First-principles data

## gas-phase reaction TiF4 + PH3 → Ti(PH2)F3 + HF
ωB97X-D3(BJ) results
change in entropy from reactants to products at 298 K and 1 bar: 20.6 J/(mol K)
zero-point energy correction to the reaction enthalpy: -1.0 kJ mol⁻¹

## InGaZnO4 with an amorphous structure, Zn atom (bonded to 4 O; 3.77 Å from the defect) at an O vacancy (charge +2; the missing O was bonded to 3 In; nearest metals In at 2.1 Å, In at 2.2 Å, In at 2.4 Å, Ga at 3.2 Å and In at 3.3 Å)
r2SCAN results
remark: such values missed their lab check; a learned potential made the glass
⁶⁷Zn quadrupole coupling C_Q (eQV_zz/h): -26.5 MHz
η (EFG): 0.39

## quartz (SiO2) (P3_221, No. 154), Cd incorporated on the Si sublattice (Cd_Si), charge +1, spin 3/2, about C1 symmetry, nucleus: Si with 4 O at 1.60 to 1.67 Å, 1.67 Å from the atom with the most spin
HSE06 results
remark: a lower, rearranged state exists
integrated spin magnetization in the atom's Voronoi volume: 0.003 electrons
s-projected spin magnetization within the atom's PAW sphere: -0.004 electrons
PAW-sphere p spin population of the atom: -0.005 electrons
integrated d spin density inside the atomic PAW sphere: 0.005 electrons

## Al(N(CH3)2)Br2(ads) on Al-terminated ZrAl3(110) in the D0₂₃ structure
optB88-vdW//rev-vdW-DF2 results
remark: the same calculation in rev-vdW-DF2 missed its lab check
ΔE_ads (negative for stable adsorption): -2.77 eV
formation energy referenced to solid Al and gas-phase HBr, CH4, NH3 and H2: -3.58 eV